Sc6BCSn2 (Fm-3m, No. 225) was studied in LDA, where its bulk modulus equals 106 GPa. Within PBEsol, intermetallic Nb10CoRh (C2/m, No. 12) (+3% equibiaxial strain in (100)) is found to have a volume of 17.0 Å³ per atom. HfCrC (P3m1) was studied in HSE06 (remark: without LO-TO splitting), where its highest Γ-point phonon frequency equals 648 cm^-1. Within LDA, BeHg3S4 (P-43m) (remark: doubtful: it includes the strain energy of another functional's geometry) is found to have a formation energy referenced to the F-43m phases of BeS and HgS of 41.34 meV/atom. intermetallic Pt3Au2Cu (P-3m1, No. 164) was studied in HSEsol, where its minimum optical phonon frequency ω_min at the Γ point (imaginary modes negative) equals 32.25 cm^-1. intermetallic NbNiCo4 (F-43m, No. 216) (lattice parameters set to NbIrCo4 values) was studied in PBEsol (remark: without LO-TO splitting), where its highest Γ-point phonon frequency equals 386 cm^-1. Li2InGaO4 (lithium indium gallium oxide) (I-4, No. 82) was studied in r²SCAN+D3(BJ)-ATM, where its volume equals 11.6 Å³ per atom. PNO (Cc, No. 9) (+3% equibiaxial strain in (001)) was studied in HSE06, where its volume equals 13.3 Å³ per atom. Within PET-OMAD-S (machine-learned potential), intermetallic LaPd2Al (R-3m, No. 166) is found to have a heat of formation of -0.83 eV per atom. Within PBEsol, intermetallic Mo4IrRh3 (I4/mmm, No. 139) is found to have a theoretical energy gap of 0.00 eV. CaBeSi (calcium beryllium silicide) (F-43m, No. 216) was studied in r²SCAN, where its directionally averaged hole effective mass (harmonic mean) equals 0.475 m_0. ScSeF (C2/m, No. 12) (+2.25% (001) biaxial strain, out-of-plane dimension fixed) was studied in evGW@r²SCAN, where its theoretical energy gap equals 4.19 eV.